Computed values

formula  symmetry  case  theory  result
antimonselite (diantimony triselenide)  -  substitutional silicon impurity at the antimony site (Si_{Sb}), on the 4c site with 5 Se neighbours at a mean 2.84 Å  DD-RSH-CAM  distance from the Si atom to its nearest neighbour, Se (charge +1) 2.25 Å; displacement of the Si atom from the lattice site (charge +1) 1.01 Å; distance from the Si atom to its nearest neighbour, Se (charge -1) 2.41 Å; displacement of the Si atom from the lattice site (charge -1) 0.10 Å
monoclinic As2Se3  P21/c  Si on Se's site, on the 4e site with 2 As neighbours at a mean 2.43 Å  DD-RSH-CAM  distance from the Si atom to its nearest neighbour, Se (charge +2) 2.26 Å; displacement of the Si atom from the lattice site (charge +2) 1.71 Å; distance from the Si atom to its nearest neighbour, As (charge 0) 2.39 Å; displacement of the Si atom from the lattice site (charge 0) 0.73 Å; distance from the Si atom to its nearest neighbour, Se (charge -1) 2.39 Å; displacement of the Si atom from the lattice site (charge -1) 0.21 Å